Formula  Space group  Case  Functional  Result
CuSn₂As₃  Cc  -  r2SCAN meta-GGA  total magnetic moment per atom 0.00 μB/atom
Nb5N6  P63/mcm  (11-20) surface  r2SCAN meta-GGA  γ_surf 2.25 J m-2